First-principles data

compound & space group & system & theory & remark & energy relative to the P63/mmc structure [meV/atom] \\
\hline
rhombohedral graphite (C) & - & started as R-3m (form 2) & optB86b-vdW & - & 0.15 \\
BN & #194 & started as NiAs type & r²SCAN & doubtful: it includes the strain energy of another functional's geometry & 1967 \\